Simulation summary

Task: estimate the r²SCAN+rVV10 result for Zn and V co-doped wurtzite AlN (8.33% and 4.17% of cation sites, respectively) (zero external stress, random alloy modelled by one Al₄₂Zn₄V₂N₄₈ SQS) (remark: not checked against measurements).
Answer: a lattice parameter 3.119 Å and unit-cell parameter c 4.998 Å

Q: What does HSE06 on r²SCAN+rVV10 geometries give for Al₀.₆₇Sc₀.₃₃N (wurtzite), Ge content 12.5% of cation sites, compensating cation vacancies 4.17% of cation sites (stress-free, single Al₂₄Sc₁₆Ge₆N₄₈ special quasirandom structure, collective polarization reversal through the hexagonal-BN-like intermediate) (remark: not checked against measurements)?
A: The transition-state energy for polarization switching, relative to the initial polar state is 113.2 meV per formula unit.

Q: What does r²SCAN ΔSCF give for a Zn atom (neighbours O at 1.88, 1.97 and 1.98 Å; H at 1.74 Å; nearest metal In at 2.99 Å; 1.74 Å from the defect) at an O vacancy holding one H (charge +1; as H on metal; the missing O was bonded to 1 In, 1 Ga and 1 Zn; nearest metals In at 2.0 Å, Zn at 2.0 Å, Ga at 3.4 Å, In at 3.6 Å and Zn at 4.1 Å) in amorphous InGaZnO₄ with a low mass density of 4.75 g cm⁻³ (remark: not checked against measurements; a learned potential made the glass; without the cell's charged background, about 0.2 eV higher per unit of positive charge)?
A: The Zn 2p chemical shift in binding energy, referenced to the average of all Zn sites in the defect-free film is 0.22 eV.

Q: What does GGA-PBEsol give for randomly placed interstitial B atoms in Ti [P63/mmc] (3.1 per 100 lattice sites)?
A: The rms displacement u_rms of atoms from their lattice sites is 0.12 Å, the largest principal strain against the perfect crystal at equal volume (in any cell, uncertain by up to 2 points) is 0.6 % and the mean coordination number (CN) of an interstitial with Ti atoms is 6.